| Crystal | Symmetry | System | Theory | Remark | Result |
|---|---|---|---|---|---|
| Nb₂Rh₂InSb | I-42d | free carriers (electrons) | r²SCAN+SOC | The undoped crystal's own electrons and holes change the coefficient by 10 μV/K or more up to 10¹⁸ per cm³ at 600 K and up to 10¹⁹ at 900 K, and the second set's often at heavier doping and lower temperature too. Those values hang on the gap, and on giving electrons and holes the same relaxation time. HSE06 gives these bands a gap of 0.82 eV | 300 K Seebeck coefficient when doped to 1e+18 carriers per cubic centimeter -434 μV K⁻¹; 300 K Seebeck coefficient when doped to 1e+19 carriers per cubic centimeter -249 μV K⁻¹; 300 K Seebeck coefficient when doped to 1e+20 carriers per cubic centimeter -102 μV K⁻¹; 300 K Seebeck coefficient when doped to 1e+21 carriers per cubic centimeter -22 μV K⁻¹ |
| Mg₃CdTe₄ | P-4m2 | free carriers (electrons) | r²SCAN+SOC | - | 300 K Seebeck coefficient when doped to 1e+18 carriers per cubic centimeter -280 μV K⁻¹; 300 K Seebeck coefficient when doped to 1e+19 carriers per cubic centimeter -112 μV K⁻¹; 300 K Seebeck coefficient when doped to 1e+20 carriers per cubic centimeter -29 μV K⁻¹ |
| AlTa3(PO4)6 | R3 | electrons | r²SCAN+SOC | The electrons are so heavy that they may hop rather than move in bands, which the calculation assumes | 300 K Seebeck coefficient when doped to 1e+18 carriers per cubic centimeter -705 μV K⁻¹; 300 K Seebeck coefficient when doped to 1e+19 carriers per cubic centimeter -506 μV K⁻¹; 300 K Seebeck coefficient when doped to 1e+20 carriers per cubic centimeter -309 μV K⁻¹; 300 K Seebeck coefficient when doped to 1e+21 carriers per cubic centimeter -119 μV K⁻¹ |
| Ba2SrTi3O9 | Cmm2 | holes | r²SCAN+SOC | - | 300 K Seebeck coefficient when doped to 1e+18 carriers per cubic centimeter 637 μV K⁻¹; 300 K Seebeck coefficient when doped to 1e+19 carriers per cubic centimeter 439 μV K⁻¹; 300 K Seebeck coefficient when doped to 1e+20 carriers per cubic centimeter 247 μV K⁻¹; 300 K Seebeck coefficient when doped to 1e+21 carriers per cubic centimeter 77 μV K⁻¹ |
| WN₂ | Fd-3m | free carriers (electrons) | r²SCAN+SOC | The undoped crystal's own electrons and holes change the coefficient by 10 μV/K or more up to 10¹⁸ per cm³ at 900 K, and the second set's often at heavier doping and lower temperature too. Those values hang on the gap, and on giving electrons and holes the same relaxation time. r2SCAN usually makes a gap too narrow. HSE06 gives these bands a gap of 1.36 eV | 300 K Seebeck coefficient when doped to 1e+18 carriers per cubic centimeter -361 μV K⁻¹; 300 K Seebeck coefficient when doped to 1e+19 carriers per cubic centimeter -176 μV K⁻¹; 300 K Seebeck coefficient when doped to 1e+20 carriers per cubic centimeter -54 μV K⁻¹ |
| BeZnSn₂As₄ | I-42m | positive charge carriers (holes) | HSE06+SOC | - | 300 K Seebeck coefficient when doped to 1e+18 carriers per cubic centimeter 318 μV K⁻¹; 300 K Seebeck coefficient when doped to 1e+19 carriers per cubic centimeter 172 μV K⁻¹; 300 K Seebeck coefficient when doped to 1e+20 carriers per cubic centimeter 89 μV K⁻¹; 300 K Seebeck coefficient when doped to 1e+21 carriers per cubic centimeter 37 μV K⁻¹ |
| SnGe₃S₄ | Pm | positive charge carriers (holes) | HSE06+SOC | - | 300 K Seebeck coefficient when doped to 1e+18 carriers per cubic centimeter 561 μV K⁻¹; 300 K Seebeck coefficient when doped to 1e+19 carriers per cubic centimeter 365 μV K⁻¹; 300 K Seebeck coefficient when doped to 1e+20 carriers per cubic centimeter 184 μV K⁻¹; 300 K Seebeck coefficient when doped to 1e+21 carriers per cubic centimeter 62 μV K⁻¹ |
| SrBeF₄ | P2₁/c | free carriers (electrons) | r²SCAN+SOC | - | 300 K Seebeck coefficient when doped to 1e+18 carriers per cubic centimeter -416 μV K⁻¹; 300 K Seebeck coefficient when doped to 1e+19 carriers per cubic centimeter -224 μV K⁻¹; 300 K Seebeck coefficient when doped to 1e+20 carriers per cubic centimeter -74 μV K⁻¹ |